Simulation summary

At the HSE06 level, substitutional Cu on the In site in bixbyite In<sub>2</sub>O<sub>3</sub> (space group Ia-3) (charge -1, spin 1/2, on the In site with 6 O at a mean 2.19 Å, about C2 symmetry, nucleus: In with 6 O at 2.11 to 2.22 Å, 3.4 Å from the atom with the most spin, mean of 2 alike) (remark: the isotropic part lacks core polarization) shows an isotropic part of the ¹¹⁵In hyperfine interaction of -10.3 MHz and a ¹¹⁵In anisotropic HF coupling A<sub>aniso</sub> (A∥ = A<sub>iso</sub> + 2A_aniso) of 0.32 MHz.